According to ωB97M-V//r2SCAN+rVV10, the reaction SiCl2(g) + H* → SiHCl2* (insertion in a surface bond) at a surface Si atom on Si(001)-(2×1)-H surface with the in-plane lattice strained +1.5% from its unstrained value (A = 2.44 nm² per surface cell) (remark: not checked against measurements) has an activation energy with respect to the adsorbed reactant of 0.85 eV, an energy of the transition state above the separated reactants of 0.25 eV, a reverse activation barrier E_a(rev) of 2.10 eV and an energetic span δE, max(E_j − E_i) with state j after state i of 0.85 eV.
At the HSE06-D3(BJ)//r2SCAN+rVV10 with a ωB97M-V cluster correction level, the reaction PH2C(CH3)3(g) → PHC(CH3)3* + H* (dissociative adsorption) at two bonded surface atoms (bare Ge and bare Ge) on otherwise hydrogen-covered germanium (110) surface (A = 1.36 nm² per surface cell) (remark: r2SCAN+rVV10 missed its lab check on barriers) shows an activation energy with respect to the adsorbed reactant of 1.37 eV, an energy of the transition state above the separated reactants of -0.06 eV and a reverse activation barrier E_a(rev) of 1.43 eV.
According to r2SCAN+rVV10, the reaction Si2H6(g) + H* → SiH3* + SiH4(g) (exchange with a surface group; the molecule's Si atom gives one of its own H atoms to the leaving group, and takes the surface's) at a surface Si atom on H-covered Si(001)-(2×1) whose reaction site has one P atom directly underneath (A = 2.36 nm² per surface cell) (remark: not checked against measurements) has an activation energy with respect to the adsorbed reactant of 1.90 eV, an energy of the transition state above the separated reactants of 1.57 eV, a reverse activation energy from the adsorbed products of 2.00 eV and an energetic span of the reaction path, desorption included (largest rise from any state to a later one) of 1.90 eV.
According to r2SCAN+rVV10, the reaction O-Mg(C5H5)* + H2O → O-Mg(OH)* + CpH (co-reactant's ligand exchange; following O-H* + MgCp2 → O-Mg(C5H5)* + CpH; the grafted Mg is bonded to one O and one OH of the surface) on low-cristobalite SiO2(101) with 4.9 single silanol groups per square nanometre (A = 1.63 nm² per surface cell) (remark: this method missed its lab check on barriers) has an activation energy with respect to the adsorbed reactant of 0.69 eV, an energy of the transition state above the separated reactants of -0.37 eV, a reverse activation energy from the adsorbed products of 0.41 eV and an energetic span of the reaction path, desorption included (largest rise from any state to a later one) of 0.98 eV.
According to r2SCAN on r2SCAN+rVV10 geometries, the reaction Sr-O + H2O → Sr-OH + H-O of one molecule with one Sr-O bond in amorphous SrTiO3 (at the bond with the lowest transition state found) (remark: barely checked against measurements; a learned potential made the glass; probably about 0.2 eV too low, to judge by coupled cluster on molecules; the search is unsure in glasses with a metal; the attacked bond doesn't fully break) has an activation energy E_a from the lowest-energy pre-reaction state at the bond of 0.03 eV.
According to rev-vdW-DF2//r2SCAN+rVV10, the etch step (*N)2(*NH)SiF + H2O(g) → (*N)2SiF(OH)···*NH2 (H2O adding across the Si-N back bond (to *NH)) on β-Si3N4(0001) surface with 6.0 F atoms and 6.0 NH groups per nm² (simulation cell of 1.50 nm²) (remark: r2SCAN+rVV10 missed its lab check on barriers) has a reaction barrier measured from the adsorbed initial state of 1.57 eV, a ΔE_TS vs. isolated reactants of 1.18 eV and a backward barrier of 0.59 eV.
At the rev-vdW-DF2//r2SCAN+rVV10 level, the ligand transfer O* + Hhfac → O-H* + hfac*, which hands hfac to a top Al atom (originally bonded to 3 O) on bare (0001) face of alpha-phase Al2O3 (surface area of 1.37 nm² per cell) (remark: not checked against measurements; a barrierless path may exist; a higher saddle may lie on the way; a lower path may exist; the saddle covers only a later part of the step; the saddle may be that of another motion) shows a reaction barrier with respect to the path's starting point of 0.55 eV, a ΔE_TS (relative to the separated reactants) of -1.90 eV and a highest overall barrier between any state and a later state on the energy profile of 0.55 eV.
According to rev-vdW-DF2//r2SCAN+rVV10, the reaction SiH3CH3(g) → SiH2CH3* + H* (dissociative adsorption) at the two atoms of one dimer (bare Si and bare Si) on clean Si(001)-2×1 with one Sb atom just underneath the site (A = 2.36 nm² per surface cell) (remark: r2SCAN+rVV10 missed its lab check on barriers) has an activation energy with respect to the adsorbed reactant of 0.41 eV, an energy of the transition state above the separated reactants of -0.06 eV and a reverse activation barrier E_a(rev) of 1.84 eV.
According to RPBE//r2SCAN+rVV10, the etch step (*Ge)(*GeH)(*Si)Si(OH) + HF(g) → (*GeH)(*Si)SiF(OH) + *GeH (HF breaking the Si-Ge back bond) on Si0.5Ge0.5(100), with OH on each dimer's Si and H on its Ge, on alternate sides of the row (at the Si that starts bonded to O at 1.66, Si at 2.36, Ge at 2.39 and Ge at 2.47 Å, whose 2.39 Å bond breaks, 1.22 nm² cell) (remark: r2SCAN+rVV10 missed its lab check on barriers; one random arrangement of the alloy) has a reaction barrier measured from the adsorbed initial state of 1.67 eV, a ΔE_TS vs. isolated reactants of 1.35 eV and a backward barrier of 1.55 eV.
According to optB88-vdW//r2SCAN+rVV10, the reaction [C2H3O2]* + MoO2Cl2 → Cl* + [C2H3O2]MoO2Cl* at a full inhibitor layer of acetic acid (bound by AcOH → C2H3O2* + ½ H2; 7.6 per nm²) on clean Ru(0001) surface (A = 1.57 nm² per cell) (remark: not checked against measurements; a lower path may exist; an unconfirmed saddle; the adsorbed precursor is ionized, so this holds only at about one per cell) has an energy barrier with respect to the adsorbed state of 1.72 eV.
At the ωB97M-V//r2SCAN+rVV10 level, the reaction ZrCp(NMe2)3 → Zr(C5H5)(NMe2)2* + NMe2* (ZrCp(NMe2)3 = (cyclopentadienyl)tris(dimethylamido)zirconium) on amorphous HfO2 with 6.7 OH per nm² (1.19 nm² cell) (remark: r2SCAN+rVV10 missed its lab check on barriers; a lower path may exist; includes a rearrangement of the surface; one patch of a glass that a learned potential made; the saddle may be that of another motion) shows an energy barrier with respect to the adsorbed state of 1.58 eV.
At the r2SCAN+rVV10 level, the reaction Cl* + H* → HCl(g) (recombinative desorption) at two bonded surface atoms (Si-Cl and C-H) on 4H-polytype SiC(11-20) otherwise covered by H (A = 1.07 nm² per surface cell) (remark: this method missed its lab check on barriers; no saddle was found) shows a barrier height of 4.06 eV.